Calculated properties

| Crystal | Symmetry | Functional | Bulk resistivity times mean free path along the axis where the product is largest [×10⁻¹⁶ Ω m²] |
|---|---|---|---|
| FeRh5Zn2 | I4/mmm | DFT (r2SCAN) | 29.5 |
| CrPd9Zn2 | P4/mmm | DFT (r2SCAN) | 14.3 |